rutile tin dioxide, H in an interstitial position neighboring substitutional Zn on the Sn site, charge 0, spin 1/2, about C1 symmetry, nucleus: Sn with 6 O at 1.99 to 2.16 Å, 2.16 Å from the atom with the most spin by DD-PBE0 on HSE06 geometries (remark: the isotropic part lacks core polarization) → isotropic ¹¹⁹Sn hyperfine coupling a 128 MHz, axial ¹¹⁹Sn hyperfine coupling b (A∥ = a + 2b) 6.40 MHz